Simulation summary

| Formula | Symmetry | Case | Method | Remark | Equilibrium activation energy of diffusion by V vacancies, from its most stable site (V-rich) [eV] | Equilibrium activation energy of diffusion by V vacancies, from its most stable site (N-rich) [eV] |
|---|---|---|---|---|---|---|
| V<sub>2</sub>N | P-31m | In solute, rich limits set by the pure elements or spontaneous vacancies, ignoring other compounds | DFT-r2SCAN | this method missed its lab check; this route is in doubt | 4.98 | 3.33 |
| VN | P-6m2 | Rh solute, rich limits set by the pure elements or spontaneous vacancies, ignoring other compounds | optB86b-vdW on r2SCAN geometries | the same calculation in r2SCAN missed its lab check | 6.97 | 4.24 |